Computed values

Task: estimate the PBEsol+DMFT at 600 K result for CaCu3Ir4O12 (Im-3, no. 204) (double counting: following, kelvin: 600).
Answer: magnetic ions' share of the states at the poorer edge of the gap by DMFT, taken as 0 if there is no gap or a wide band sets it 0.0 %

Task: estimate the PBEsol+DMFT at 600 K with a fixed double counting result for MnFe (P4/mmm, no. 123) (double counting: fixed, kelvin: 600).
Answer: magnetic ions' share of the states at the poorer edge of the gap by DMFT, taken as 0 if there is no gap or a wide band sets it 0.0 %

Q: What does PBEsol+DMFT at 600 K with a fixed double counting give for TiMn2Ge2 (I4/mmm, no. 139) (double counting: fixed, kelvin: 600)?
A: The magnetic ions' share of the states at the poorer edge of the gap by DMFT, taken as 0 if there is no gap or a wide band sets it is 0.0 %.

Task: estimate the PBEsol+DMFT at 600 K with a fixed double counting result for ZrFeSb (Pnma) (double counting: fixed, kelvin: 600).
Answer: magnetic ions' share of the states at the poorer edge of the gap by DMFT, taken as 0 if there is no gap or a wide band sets it 0.0 %

Task: estimate the PBEsol+DMFT at 600 K with a fixed double counting result for CoPtBe2 (Fm-3m, no. 225) (double counting: fixed, kelvin: 600).
Answer: magnetic ions' share of the states at the poorer edge of the gap by DMFT, taken as 0 if there is no gap or a wide band sets it 0.0 %

Task: estimate the PBEsol+DMFT at 600 K result for RbMnGa2O5 (Ama2) (double counting: following, kelvin: 600).
Answer: magnetic ions' share of the states at the poorer edge of the gap by DMFT, taken as 0 if there is no gap or a wide band sets it 17 % and mean lasting moment of the Mn atoms by DMFT 4.0 μB

Task: estimate the PBEsol+DMFT at 600 K with a fixed double counting result for Fe2VAl (Fm-3m, no. 225) (double counting: fixed, kelvin: 600).
Answer: magnetic ions' share of the states at the poorer edge of the gap by DMFT, taken as 0 if there is no gap or a wide band sets it 0.0 %

Q: What does PBEsol+DMFT at 600 K give for KMnO2 (Pmc21) (double counting: following, kelvin: 600)?
A: The magnetic ions' share of the states at the poorer edge of the gap by DMFT, taken as 0 if there is no gap or a wide band sets it is 57 %.

Q: What does PBEsol+DMFT at 600 K with a fixed double counting give for NbCo2Au (Fm-3m, no. 225) (double counting: fixed, kelvin: 600)?
A: The magnetic ions' share of the states at the poorer edge of the gap by DMFT, taken as 0 if there is no gap or a wide band sets it is 0.0 %.

Task: estimate the PBEsol+DMFT at 600 K with a fixed double counting result for Fe3PdB (Pm-3m, no. 221) (double counting: fixed, kelvin: 600).
Answer: magnetic ions' share of the states at the poorer edge of the gap by DMFT, taken as 0 if there is no gap or a wide band sets it 0.0 % and mean lasting moment of the Fe atoms by DMFT 1.9 μB

Task: estimate the PBEsol+DMFT at 600 K with U = 5.5 eV result for La2YMn3P3O3 (Pmmn, no. 59) (u: 5.5, double counting: following, kelvin: 600).
Answer: magnetic ions' share of the states at the poorer edge of the gap by DMFT, taken as 0 if there is no gap or a wide band sets it 39 %

Task: estimate the PBEsol+DMFT at 600 K result for δ-manganese(II) orthogermanate (double counting: following, kelvin: 600).
Answer: magnetic ions' share of the states at the poorer edge of the gap by DMFT, taken as 0 if there is no gap or a wide band sets it 0.0 %